First-principles data

We ran BEEF-vdW on the Sr2As (100) surface [I4/mmm] (11.9 Å film) (remark: doubtful: it includes the strain energy of another functional's geometry) and found that its E_surf is 0.47 J/m2.
When neutral V_Nb (site 1 of 2) in PtTiNb2S8 [P3m1] (36-atom cell) is calculated with r²SCAN+D3(BJ), the average nearest-neighbor outward relaxation at the defect site is -0.042 angstrom and the max. displacement of host atoms is 0.224 angstrom.
When a film, in (010) orientation, of ordered Mg0.5Cd0.5S (about 13 Å thick, with Zn for the outermost Mg) is calculated with DFT-r2SCAN, the CBM depth below vacuum is 4.83 eV.
We ran DFT-HSE06 on Hf_Nb in TiNb2Mo3 [P4/mmm] (1 in 8) (remark: doubtful: it includes the strain energy of another functional's geometry) and found that its substitutional energy is 0.71 eV.
We ran DFT-HSE06 on neutral Ru_Cu (site 8 of 8) in RuNiCu8Al2 [P3m1] (36-atom cell) and found that its mean density of states in a window of roughly ±0.4 eV centred on E_F is 0.344 states/eV per atom.
When Mn4ZnGaC2 [P-6m2] is calculated with DFT-HSE06 (remark: doubtful: it includes the strain energy of another functional's geometry), the formation energy from the elements is 0.24 eV atom⁻¹.
We ran HISS on the half-Heusler TiNiSb (110) surface (6.2 Å film) (remark: doubtful: it includes the strain energy of another functional's geometry) and found that its E_surf is 1.37 J/m2.
When Ge_Ga in Zr2GaC [R3m] (1 in 7) is calculated with BEEF-vdW, the substitutional energy is -0.36 eV.
When the ZrNb2C2 (100) surface [Immm] (9.7 Å film) is calculated with DFT-r2SCAN, the mean density of states in a window of roughly ±0.2 eV centred on E_F is 0.404 states/eV per atom.
We ran RPA@r²SCAN on Cr3MoB4 [Cm] and found that its formation energy from the elements is -0.46 eV atom⁻¹.
When the NiSe2 (110) surface [I4_1/amd] (9.7 Å film) is calculated with DFT-r2SCAN, the mean density of states in a window of roughly ±0.2 eV centred on E_F is 0.531 states/eV per atom.
In the lab, NiTiO3 (R-3) shows an ordered moment of 2.2 μB (trigonal, for Ni, 4.2 K). We ran DFT-r2SCAN on ilmenite NiTiO3 (remark: not the ground state) and found that its largest atomic spin magnetic moment is 1.627 Bohr magnetons.